K2Na3Br5 (I4/mmm) (at the lattice parameters of K2Na3Cl5) was studied in HSE06 hybrid DFT, where its theoretical bandgap equals 5.83 eV.